DFT results

Task: estimate the DFT (PBEsol) result for W₂B (I4/mcm, No. 140).
Answer: density of states within about 0.4 eV of the Fermi energy 0.548 states/eV per atom

Task: estimate the DFT-LDA result for In₂BAs₃ (Cm, No. 8).
Answer: density of states within about 0.4 eV of the Fermi energy 0.051 states/eV per atom

Task: estimate the DFT (PBE) result for MnCoP (Pnma, No. 62).
Answer: density of states within about 0.4 eV of the Fermi energy 0.511 states/eV per atom, spin polarization near the Fermi level -16.61 % and maximum site-projected spin moment 2.612 Bohr magnetons

Q: What does DFT (PBE) give for As_Si (next to 2 Ni, 1 Pd and 4 Pt) in Pt₃Pd₂Ni₃Si₄ (Pm, No. 6) (1 in 8) (remark: doubtful: the average over energy may be far from the value at the Fermi level itself, and can even change the other way)?
A: The density of states within about 0.4 eV of the Fermi energy is 0.236 states/eV per atom.

Q: What does MS2 give for neutral V_Al (site 1 of 5) in TaWAl₁₀ (P312, No. 149) (36-atom cell) (remark: doubtful)?
A: The density of states within about 0.4 eV of the Fermi energy is 0.372 states/eV per atom.

Task: estimate the DFT (r2SCAN) result for Bi₄P₄Te₃S₃ (P2/m, No. 10).
Answer: density of states within about 0.4 eV of the Fermi energy 0.372 states/eV per atom

Q: What does rev-vdW-DF2 give for Au_Ag in Na₃AgIn₂ (Fd3̄m, No. 227) (1 in 4)?
A: The density of states within about 0.4 eV of the Fermi energy is 0.343 states/eV per atom.

Q: What does DFT (PBE) give for HfNbCN (R3m, No. 160)?
A: The density of states within about 0.4 eV of the Fermi energy is 0.310 states/eV per atom.